Zn2Ag2MgSr (P-3m1)
functional: r²SCAN+SOC
density of electronic states g(E) within roughly 0.2 eV on either side of the Fermi level: 0.403 states/eV per atom

IrCoW (Imm2)
functional: optB88-vdW
density of electronic states g(E) within roughly 0.2 eV on either side of the Fermi level: 1.101 states/eV per atom
mean magnitude of the group velocity on the Fermi surface: 3.114 10⁵ m/s
spin polarisation of the electronic states near the Fermi level: -28.36 %
highest spin moment of any atom: 0.805 μB

InV3 (Pm-3n), on the lattice of Ta3In
functional: PBEsol+SOC
density of electronic states g(E) within roughly 0.2 eV on either side of the Fermi level: 1.630 states/eV per atom
highest spin moment of any atom: 0.535 μB
maximum absolute m_orb over all atomic sites: 0.018 μB

ordered K1.5Na0.5N2Cl (Cm)
functional: GGA-PBEsol
density of electronic states g(E) within roughly 0.2 eV on either side of the Fermi level: 0.528 states/eV per atom